Simulation summary

With ωB97M-V//r2SCAN+rVV10, we obtain for the reaction Hf* + F* + Hhfac(g) → Hf(hfac)* + HF(g) at a top Hf atom (originally bonded to 6 F; already out on the surface, 6.3 Å from its lattice site) on fluorinated (-111)-oriented slab of monoclinic HfO2 with 18.3 × 10¹⁴ fluorine atoms per cm² (in a rebuilt form of the surface, 1.31 nm² cell) (remark: not checked against measurements; the surface has many rebuilt forms, and lower ones may exist; the surface is metastable, as it has a lower form) a ΔE of ligand uptake of -0.53 eV.

With ωB97M-V//r2SCAN+rVV10, we obtain for the reaction AlI2* + F* + HI(g) → AlI3* + HF(g) at a top Al atom (originally bonded to 5 F) on α-phase AlF3(11-20) (1.39 nm² cell) (remark: not checked against measurements; a state may be metastable) a ΔE of ligand uptake of 1.25 eV.

Calculations on the reaction Zr* + F* + SiI4(g) → ZrI* + SiFI3(g) at the added Zr atom (originally bonded to 6 F) on β-ZrF4(100) decorated with a single ZrF4 unit (1.54 nm² cell) with HSE06-D3(BJ)//r2SCAN+rVV10 (remark: not checked against measurements) yield a ΔE of ligand uptake of -0.25 eV.